DFT results

Bi1 Li1 O4 Pd2 (P4/nmm, no. 129) was studied in phonons at Γ and the response to a field (r²SCAN), where its AMSET input static dielectric constant ε_0 equals 14.7 and its effective polar phonon energy equals 30 meV.
Within phonons at Γ and the response to a field (r²SCAN+rVV10), CaY2Te4 (P2/m) is found to have an AMSET input static dielectric constant ε_0 of 14.4 and an effective polar phonon energy of 24 meV.
Within phonons at Γ and the response to a field (r²SCAN), Lu6 O12 W1 (R-3, no. 148) (temperature: 900, bands: hse06, carriers: electrons, doping: 19) is found to have an AMSET input static dielectric constant ε_0 of 23.7 and an effective polar phonon energy of 64 meV.
ordered MgSnAs1.5P0.5 (C2, no. 5) (temperature: 900, bands: hse06, carriers: electrons, doping: 19) was studied in phonons at Γ and the response to a field (r²SCAN), where its AMSET input static dielectric constant ε_0 equals 11.7 and its effective polar phonon energy equals 34 meV.